crystal  theory  remark  activation barrier from the adsorbed reactant [eV]
CH$_{3}$CO(ads) → CH$_{3}$C(ads) + O(ads) on the Rh(100) surface  optB88-vdW//rev-vdW-DF2  the same calculation in rev-vdW-DF2 missed its lab check  0.93